Simulation summary

Formula; Space group; Case; Functional; Result; measured
ScPd (001); Cmcm, no. 63; thickness t = 8.9 Å; HSEsol; average DOS within approximately ±0.2 eV of the Fermi level 0.625 states/eV per atom; -
TaNi₁₄Ga; P4/mmm, no. 123; -; PBEsol+DMFT; "largest local d moment surviving at long times in the paramagnet 0.363 Bohr magnetons; largest instantaneous d-electron local moment 1.050 Bohr magnetons"; -
CdCl₂; R3̄m, no. 166; 2D sheet, 5 layers thick; LDA; ionization potential 7.8 eV; -
MgZnSn; Cmc2₁, no. 36; point defect Ga_Zn, sublattice concentration 1/8; HSE06; average DOS within approximately ±0.4 eV of the Fermi level 0.247 states/eV per atom; -
SrNiH₆ (112̄0); R3̄m, no. 166; thickness t = 11.6 Å; PBEsol; ionization potential 5.3 eV; -
GaInAs₂ (110); Pmc2₁, no. 26; thickness t = 7.2 Å; HSE06; calculated bandgap energy 1.6 eV; Ga0.5In0.5As (alloy): band gap = 0.8 eV (polycrystal, 100 K, direct, n = 5e16 to 2.5e18 cm-3, photoconductivity)
WNi2; P6/mmm; -; r2SCAN; θ_D from the mean sound velocity 404.4 K; -
CrSi₂; Fddd, no. 70; -; HSE06; "calculated largest gap near E_F 0.709 eV; calculated energy separation between the highest filled and lowest empty states 0.709 eV"; CrSi2 (phase not stated): band gap = 0.3 eV (single crystal, thermal gap from resistivity slope, high-temperature resistivity)
TiNb₆Ga; Amm2, no. 38; -; HSE06; average DOS within approximately ±0.4 eV of the Fermi level 0.821 states/eV per atom; -
VIr₂; I4₁/amd, no. 141; -; LDA; "average DOS within approximately ±0.4 eV of the Fermi level 0.889 states/eV per atom; largest on-site spin moment 0.000 Bohr magnetons"; -
Pb₂Sn₂SeS₃; Cm, no. 8; -; PBEsol; average volume per atom 25 Å3/atom; -
YGa3; Pm-3m; (111) surface, 7.3 Å film; r2SCAN; work function φ 4.0 eV; -
Ti₃Pd₇ (100); C2/m, no. 12; thickness t = 6.9 Å; HSE06; work function φ 3.5 eV; -
Mg2AgInSe4; I-42m; -; PBEsol; "m_h* (harmonic average over directions) 0.325 m_e; VRH shear modulus G 14.20 GPa; E_Hill 38.95 GPa; elastic stiffness coefficient c11 62.56 GPa; elastic stiffness coefficient c12 46.31 GPa; elastic stiffness coefficient c13 44.34 GPa"; -
Pt₃Bi₂Se₂; I2₁3, no. 199; point defect Pb_Pt, sublattice concentration 1/12; r2SCAN; substitution energy 1.5 eV; -
TaNbCo3Cu; R3m; Ti substituting for Ta, 1 in 4; vdW-DF3-opt1; average DOS within approximately ±0.4 eV of the Fermi level 1.354 states/eV per atom; -